formula	case	theory	remark	result
amorphous In-Ga-Zn-O (In:Ga:Zn = 1:4:1)	O atom (bonded to 2 In, 1 Ga and 1 Zn; 3.28 Å from the defect) at interstitial H (charge -1; as H on metal; nearest metals In at 1.7 Å, Ga at 2.6 Å, In at 2.7 Å, Ga at 2.8 Å and Zn at 2.8 Å)	DFT (r2SCAN)	not checked against measurements; a learned potential made the glass; usually not the lowest form at this charge; without the cell's charged background, about 0.2 eV higher per unit of positive charge; with the core hole its sign may differ	ΔEB(O 1s, initial state) with respect to the pristine-film O average 0.18 eV; initial-state chemical shift of the O 1s XPS binding energy from the same atom's defect-free value -0.04 eV
the gas-phase ligand exchange WH2(O)F2 + SiH4 → WH3(O)F + SiH3F	-	CCSD(T)//ωB97X-D3(BJ) (ωB97X-V for some structures)	not checked against measurements; its basis overbinds saddles with such heavy atoms, so the barrier is probably too low	singlet TS enthalpy relative to isolated reactants (T = 298 K) 34.8 kJ mol⁻¹
PtF6 adsorbed on Si-terminated PtSi(011) (axes b < a < c) precovered with 5.1 F per nm²	1.58 nm² cell	r2SCAN+rVV10//rev-vdW-DF2	the same calculation in rev-vdW-DF2 missed its lab check on clean surfaces; the surface itself rearranges; an adsorbed state may be short-lived; it may split as it lands	ΔΔE_ads vs. clean surface (positive = weaker binding) 2.48 eV
wurtzite ZnO, clean (10-10) surface	ordered monolayer of the sulfonic acid C18H38O3S (R-SO3H → RSO3* + H*, R = octadecyl, H* on a surface anion), 2.98 × 10¹⁴ molecules/cm², 1 per cell	rev-vdW-DF2	not checked against measurements	reaction energy per molecule relative to the uncoated surface and gas-phase molecules (negative = favorable) -4.11 eV; SAM formation energy per area vs the unfunctionalized surface and gas-phase precursor (favorable when negative) -12.2 eV/nm²